First-principles data

compound; symmetry; method; result
Hf2NbIr; P4/mmm; DFT-r2SCAN; "first-neighbor distance r(Hf–Ir) 2.83 Å; first-neighbor distance r(Hf–Nb) 2.95 Å"
Nb14WGa; P4/mmm; DFT-r2SCAN; N(E_F) with SOC 1.14 per eV per atom